Computed values

| crystal | space group | system | theory | result |
|---|---|---|---|---|
| CaRuCoAs2 | I-4m2 | - | DFT (r2SCAN) | (ρλ)_c 17.05 10⁻¹⁶ Ω m² |
| AuSn2In | I4/mmm | on the lattice of AuAg2In | DFT-PBEsol | (ρλ)_c 5.922 10⁻¹⁶ Ω m² |
| In3P2As | P-3m1 | +0.5% uniaxial strain along [0001] | DFT-PBEsol | (ρλ)_c 10.49 10⁻¹⁶ Ω m²; E(ε) − E(0) 0.157 meV/atom; σ (uniaxial, tension positive) 0.362 GPa |
| Ru₂W₂CN | I4̄m2 | - | DFT (r2SCAN) | (ρλ)_c 11.37 10⁻¹⁶ Ω m² |